Computed values

pristine Ru(0001), reaction [C7H5O]* + Ru(EtCp)2 → EtCp* + [C7H5O]Ru(EtCp)* (Ru(EtCp)2 = bis(ethylcyclopentadienyl)ruthenium) at a full inhibitor layer of benzaldehyde (bound by benzaldehyde → C7H5O* + ½ H2; 2.5 per nm²), less one molecule per cell,, 1.57 nm² cell, gas at 10 Pa | transition-state theory on optB88-vdW//r2SCAN+rVV10 (remark: not checked against measurements; with estimated vibrations) | log10 of the rate constant of the reaction from the adsorbed state in s⁻¹ (250 °C) -13.7